First-principles data

At the HISS level, an As dangling bond (back-bonds to one As, one Ga and one In) near Al2O3 on In0.5Ga0.5As(001) with an As-terminated surface (1.4 Å into the In0.5Ga0.5As from interface 2, the lower As-terminated (001) face of In0.5Ga0.5As against Al2O3, total charge 0, reaction: among the atoms of As-H + HF, a step that breaks As-H, As-H and Al-F and forms As-F and H-H) (remark: one path at one site in one model; an end point may not be fully relaxed; the path dips below its end; not checked against measurements) shows an energy difference between final and initial states, E_f − E_i of 2.39 eV. At the r2SCAN level, an N vacancy near the SiO2/polar-Al0.25Ga0.75N interfaces (5.9 Å into the Al0.25Ga0.75N from interface 2, the N face, (000-1), of Al0.25Ga0.75N against SiO2, total charge +1, reaction: the N vacancy + H2 → 2 H on its cations) (remark: one path at one site in one model; the H2 is bound to the site; the start was held apart, and is no minimum; not checked against measurements) shows an energy difference between final and initial states, E_f − E_i of -2.18 eV. At the RPBE level, an O-site vacancy near the SiO2 (nitrided)/SiC (4H, polar faces) interface (5.6 Å into the amorphous SiO2 from interface 1, the Si face, (0001), of 4H-SiC against nitrided SiO2, total charge 0, reaction: Si-Si + HF → Si-F + H-Si) (remark: one path at one site in one model; may include a change elsewhere in the stack; not checked against measurements) shows an energy difference between final and initial states, E_f − E_i of -2.20 eV.